Mn substituting for Si at the (113) twin boundary in C54 TiSi2, 2.79 solute atoms per nm², with a the shortest axis and c the longest / r²SCAN (remark: the solute changed the boundary's structure) / shortest Mn-Si distance 2.27 Å / shortest Mn-Ti distance 2.48 Å / Bader charge of the Mn solute -0.45 e / expansion normal to the boundary, relative to the clean one -0.11 Å